Calculated properties

According to PET-OMAD-S (machine-learned potential), InTi₄SiC₂ [P-6m2] has a volume per atom of 13.6 Å^3/atom.

According to optB88-vdW, SnGeTe₃ [P-31m] has a volume per atom of 33.4 Å^3/atom.